Computed values

When SiAsTe3 (R-3) is calculated with HSE06, the computed band gap is 1.0 eV.
We ran r²SCAN on MgRuGa2 (Cmcm) and found that its bulk modulus K is 98 GPa.
When CdBaSe$_{2}$ (Pnma) is calculated with r²SCAN+rVV10, the shear modulus is 21 GPa and the Young's modulus is 53 GPa.
We ran r²SCAN on the point defect $\mathrm{V_{Mn}}^{0}$ in Al$_{4}$Fe$_{3}$Mn (P4/mmm) and found that its change in net spin moment caused by a single vacancy is -1.99 Bohr magnetons.